Simulation summary

| crystal | space group | case | method | result |
|---|---|---|---|---|
| Sc3BiN | Cmcm | - | r2SCAN | atomic volume 19.6 Å^3/atom |
| Cu6La7O21Rh | R-3 | neutral vacant O site, O-rich | r2SCAN | formation enthalpy 1.38 eV |
| Hf3N4 | R-3m | neutral N vacancy, N-rich | r2SCAN | formation enthalpy 3.34 eV |
| N3SrTh2 | P-3m1 | - | r2SCAN | shear modulus 75 GPa; modulus of elasticity in tension 192 GPa |